Computed values

Q: What does PBEsol give for SrMgZrPt2 [I-4m2]?
A: The elastic constant C$_{33}$ is 151.7 GPa, the elastic constant C$_{44}$ is 21.68 GPa, the ħω_p (directional average) is 3.218 eV, the free-carrier plasma energy in the ab plane is 3.294 eV, the Drude plasma frequency for light polarized along c is 3.062 eV and the (ρλ)_avg over directions is 17.36 10⁻¹⁶ Ω m².

Q: What does rVV10 give for HfZrS$_{2}$Te$_{2}$ [P-3m1]?
A: The elastic constant C$_{33}$ is 44.61 GPa, the elastic constant C$_{44}$ is 10.90 GPa and the Poisson's ratio (Voigt–Reuss–Hill average) is 0.239.

Task: estimate the PBEsol result for KNaLiSb [R3m].
Answer: elastic constant C$_{33}$ 19.53 GPa, elastic constant C$_{44}$ 5.42 GPa, Poisson's ratio (Voigt–Reuss–Hill average) 0.214, polycrystalline longitudinal sound velocity 3.325 km s⁻¹, v$_{t}$ (polycrystal) 2.006 km s⁻¹ and Θ$_{D}$ (elastic) 207.8 K

Q: What does rVV10 give for ZrTaSnS$_{6}$ [P3m1]?
A: The elastic constant C$_{33}$ is 43.48 GPa, the elastic constant C$_{44}$ is 10.87 GPa and the Poisson's ratio (Voigt–Reuss–Hill average) is 0.249.

Q: What does PBEsol give for LaCoNiAs$_{2}$ [I-4m2] (remark: doubtful)?
A: The elastic constant C$_{33}$ is 117.3 GPa.

Task: estimate the PBEsol result for Ta$_{2}$Mo$_{3}$ [R-3m].
Answer: elastic constant C$_{33}$ 355.0 GPa, elastic constant C$_{44}$ 123.2 GPa, Poisson's ratio (Voigt–Reuss–Hill average) 0.315, polycrystalline longitudinal sound velocity 5.449 km s⁻¹, v$_{t}$ (polycrystal) 2.832 km s⁻¹ and Θ$_{D}$ (elastic) 373.3 K

Q: What does PBEsol give for ordered In$_{0.8}$Ga$_{0.2}$Sb [R3m]?
A: The elastic constant C$_{33}$ is 83.38 GPa, the elastic constant C$_{44}$ is 19.46 GPa, the Poisson's ratio (Voigt–Reuss–Hill average) is 0.289, the Vickers hardness (empirical model) is 3.267 GPa, the polycrystalline longitudinal sound velocity is 3.592 km s⁻¹ and the v$_{t}$ (polycrystal) is 1.956 km s⁻¹.

Q: What does PBEsol give for MgZn$_{2}$Te$_{3}$ [P-3m1]?
A: The elastic constant C$_{33}$ is 88.71 GPa, the elastic constant C$_{44}$ is 29.45 GPa, the Poisson's ratio (Voigt–Reuss–Hill average) is 0.317, the polycrystalline longitudinal sound velocity is 3.812 km s⁻¹, the v$_{t}$ (polycrystal) is 1.972 km s⁻¹ and the Θ$_{D}$ (elastic) is 228.5 K.